Simulation summary

r2SCAN+D3(BJ) gives monoclinic K₂SnSeTe (space group P2₁/m) (remark: doubtful: it includes the strain energy of another functional's geometry) an energy of formation of -0.97 eV per atom.
DFT (r2SCAN) gives tetragonal Ni₅GaSe₂ (space group I4/mmm) (remark: doubtful: it includes the strain energy of another functional's geometry) an energy of formation of -0.36 eV per atom.